Simulation summary

At the DFT-HSE06 level, CdZn₅S₆ (space group Pmm2) shows a computed E_gap of 3.02 eV.
At the DFT-PBEsol level, RuAl₅ (space group P6̄2m) shows a D(E) averaged from about 0.2 eV below to about 0.2 eV above E_F of 0.396 states/eV per atom, a modulus of rigidity (Hill average) of 66.36 GPa, a Young's modulus (Voigt–Reuss–Hill average) of 169.9 GPa, an elastic tensor component C11 of 226.4 GPa, an elastic tensor component C12 of 90.79 GPa and an elastic tensor component C13 of 68.96 GPa.
At the DFT-PBEsol level, MoTa2V3C3 (space group P3m1) shows a D(E) averaged from about 0.2 eV below to about 0.2 eV above E_F of 0.442 states/eV per atom, a modulus of rigidity (Hill average) of 132.0 GPa, a Young's modulus (Voigt–Reuss–Hill average) of 337.2 GPa, an elastic tensor component C11 of 482.0 GPa, an elastic tensor component C12 of 142.2 GPa and an elastic tensor component C13 of 137.0 GPa.
According to DFT-PBEsol, BaCaScNbO6 (space group F-43m) has a mean atomic volume of 13.2 Å^3/atom.
At the DFT-r2SCAN level, ordered Zn₀.₂₅Cd₀.₇₅Te (space group R3m) shows a mean atomic volume of 33.6 Å^3/atom.
At the DFT-r2SCAN level, Pb₃Sn₂S₃Se₂ (space group R3m) shows a lowest Γ-point phonon frequency excluding acoustic modes (imaginary reported as negative) of -39.62 cm-1.
At the DFT-r2SCAN level, Sr₆Bi₃IBr₂ (space group C2/m) ((001) biaxial strain, ε = +4.5%) shows a mean atomic volume of 40.7 Å^3/atom.
According to DFT-r2SCAN, GaAlB₃N₅ (space group R3m) (remark: without LO-TO splitting) has a highest optical phonon frequency at Γ of 1238 cm-1.